DFT results

Within r²SCAN, a bismuth atom occupying a hafnium lattice site (Bi_Hf) in hafnon (HfSiO₄) (M_tot = 1 μ_B at q = 0, M_tot = 0 μ_B at q = -1) (remark: such barriers missed their lab check, and real ones can be far lower) is found to have a height of the crossing point above the initial-state minimum in the configuration coordinate diagram, hole capture at q = -1 of 0.15 eV and an E_b (Marcus), hole capture, q = -1 of 0.10 eV.

A vacancy–lanthanum defect pair (v_O–La_Hf) in HfO₂ (hafnium oxide) [Pca2₁, No. 29] (charge 0, spin 1/2, on the O site with 3 Hf at a mean 2.10 Å, about C1 symmetry, nucleus: O with 4 Hf at 2.12 to 2.24 Å, 2.17 Å from the atom with the most spin) was studied in r2SCAN on HSE06 geometries (remark: the electron may be partly the host's own; in a test radical the isotropic part was over 25% off the all-electron value), where its ¹⁷O A_iso equals -10.9 MHz and its ¹⁷O anisotropic hfi parameter (A∥ − a)/2 equals -1.27 MHz.

Within r²SCAN, Rh₂Si (rhodium silicide) [Pnma, No. 62] (Co₂Si prototype, b < a < c setting, [001] tensile loading, other stresses relaxed to zero) is found to have a volume change at 1% tensile strain of 0.1 %, a volume change at 2.5% tensile strain of 0.2 %, a volume change at 5% tensile strain of 0.7 %, a volume change at 7.5% tensile strain of 1.4 %, a volume change at 10% tensile strain of 2.0 % and a volume change at 12.5% tensile strain of 2.6 %.

Within r²SCAN, an O atom (bonded to 1 In and 3 Zn; 2.70 Å from the defect) at an O vacancy with one H 3.6 Å away (charge -1; as H on metal; the missing O was bonded to 1 Ga and 3 Zn; the metals nearest to the vacant site are Zn at 1.2 Å, Ga at 1.6 Å, Zn at 2.4 Å, Ga at 3.0 Å and Ga at 3.5 Å) in amorphous phase of In-Ga-Zn-O with 1:3:2 cation stoichiometry (remark: not checked against measurements; a learned potential made the glass; metals trap two of the electrons, and in HSE06 such forms are almost never as stable as charge +1; without the cell's charged background, about 0.2 eV higher per unit of positive charge; with the core hole its sign may differ) is found to have an initial-state oxygen 1s core-electron binding energy minus its mean value in the film without defects of -0.32 eV and an O 1s binding energy shift in the initial-state approximation, relative to the same atom without the defect of -0.19 eV.

An O atom (bonded to 3 In and 1 Zn; 2.78 Å from the defect) at an O vacancy holding one H (charge +1; as H on metal; the missing O was bonded to 2 In and 2 Zn; nearest metals Zn at 2.0 Å, In at 2.2 Å, Zn at 2.3 Å, In at 2.4 Å and In at 2.8 Å) in a-In-Zn-O (cation ratio In:Zn = 1:5) was studied in r²SCAN (remark: such values missed their lab check; a learned potential made the glass), where its electric quadrupole coupling constant C_Q of the O-17 nucleus equals -2.12 MHz and its asymmetry parameter η of the electric field gradient tensor equals 0.50.

Within HSE06 on r2SCAN geometries, an O atom (bonded to 1 In, 1 Ga and 2 Zn; 2.81 Å from the defect) at an O vacancy (charge 0; the missing O was bonded to 1 Ga and 2 Zn; nearest metals Ga at 1.5 Å, Zn at 1.7 Å, Zn at 2.2 Å, Zn at 3.1 Å and Zn at 3.2 Å) in amorphous In-Ga-Zn oxide (In:Ga:Zn = 1:1:4) (remark: such values missed their lab check; a learned potential made the glass; the sign means little, as η is near 1) is found to have an electric quadrupole coupling constant C_Q of the O-17 nucleus of -2.88 MHz.

A technetium atom occupying a silicon lattice site (Tc_Si) in 4H-SiC (4H polytype, charge 0, spin 1/2, on the quasi-cubic site of Si, about C1 symmetry, nucleus: Si with 4 C at 1.88 to 1.89 Å, 3.09 Å from the atom with the most spin, mean of 2 alike) was studied in DD-PBE0 on HSE06 geometries, where its net unpaired spin inside the atomic Voronoi polyhedron equals 0.017 electrons.

the transfer of one hydrogen atom from SiH₃CH₃* to the surface, leaving SiH₂CH₃*, on Cl-modified NiSi(111) (Ni/Si-terminated, 6.9 preadsorbed Cl/nm²) (supercell area of 1.16 nm²) was studied in RPBE//rev-vdW-DF2 (remark: the saddle has no imaginary mode on a rigid slab; the surface itself rearranges; any barrier to entering the layer is left out), where its apparent activation barrier, referenced to the gas-phase reactant equals 0.99 eV.

Within transition-state theory on rev-vdW-DF2//r2SCAN+rVV10, the reaction Cl* + H* → HCl(g) (recombinative desorption) at neighbouring atoms of two dimers in one row (Ge-Cl and Ge-H) on otherwise clean Ge₀.₈₇₅Sn₀.₁₂₅(001)-(2×1) coherently strained to Ge (−1.9% strain) (2.56 nm² supercell) (remark: r2SCAN+rVV10 missed its lab check on barriers; a state with two lone dangling bonds may have a lower, spin-polarized form; one random arrangement of the alloy; the products lie above the transition state; the saddle may be that of another motion) is found to have a log10 of the rate constant in s⁻¹ at 300 °C of 3.5, a log10 of the rate constant in s⁻¹ at 400 °C of 5.1 and a log10 of the rate constant in s⁻¹ at 500 °C of 6.3.

Within RPBE on rescaled r2SCAN geometries, a free-standing 0.65 nm thick (0001) film of Os [P6₃/mmc, No. 194] (3 atomic planes, ordered array of 7.7 F adatoms per nm² on the upper surface, at 300 K, current flow in the [112̄0] direction) (remark: not checked against measurements) is found to have a conductance per unit width in the ballistic limit (Fermi energy shifted by -0.2 eV) of 8.61 G₀/nm, a conductance per unit width in the ballistic limit (Fermi energy shifted by -0.1 eV) of 8.24 G₀/nm, a conductance per unit width in the ballistic limit (Fermi energy shifted by +0.1 eV) of 9.03 G₀/nm and a conductance per unit width in the ballistic limit (Fermi energy shifted by +0.2 eV) of 9.31 G₀/nm.

[Sn(CH₂N₅)(CH₃N₅)(OH)] in water (trigonal pyramidal, singlet, ligand bound by 2 ring N, protonated at ring N; ligand, in any protonation state: 5-aminotetrazolate) was studied in ωB97M-V/SMD//B3LYP-D4 with 12 explicit outer waters, where its total IAO charge on the outer water molecules equals -0.13 e.

rock-salt-structured MgO with Mg-site Be substitution (2 in 16 f.u.) (-1% equibiaxial strain in the (111) film plane, single quasirandom cell in space group P1, a ≤ b ≤ c in the pseudocubic frame) was studied in LDA (remark: the same calculation in r2SCAN+rVV10 missed its lab check; r2SCAN+rVV10 missed a lab check of how strain shifts anatase's soft mode), where its soft phonon frequency for polarization along a equals 405 cm-1, its soft-mode fraction of the ionic dielectric constant along b equals 0.14 and its fraction of the c-axis ionic permittivity due to the soft mode equals 0.30.